DFT results

TaN(100) (cubic, clean, distorted), Cl atom (in Cl2Ge; bonded to Ge, and to Ta of the surface; one of 2 alike) of reacted GeCl4 (split into Cl2Ge (on Ta) and 2 × Cl (on Ta)), coverage = 0.65/nm2 / r2SCAN+rVV10 (remark: the thin slab distorts; the surface is metastable, as it has a lower form; other products may be lower) / Cl–Ge bond length: 2.59 Å / Cl(adsorbate)-Ta(surface) bond distance: 2.49 Å / Δz above the uppermost heavy atom of the adsorbate-free surface: 1.9 Å